Computed values

Formula, Space group, Case, Method, Result
MnCr2, "Cmcm, no. 63", -, r2SCAN, maximum first-shell bond length around manganese 2.808 angstrom
Mn5Si, "Cmmm, no. 65", under 2 GPa pressure, PBEsol, maximum first-shell bond length around manganese 2.399 angstrom; volumetric change -0.759 %